DFT results

## HfN (space group Fm-3m), interstitial C, another low site, C takes a site of N and pushes that atom out, C next to 1 N, host N displaced off the lattice sites, 0.01 Å from the nearest ideal N site
r²SCAN results
shortest C-N distance: 1.46 Å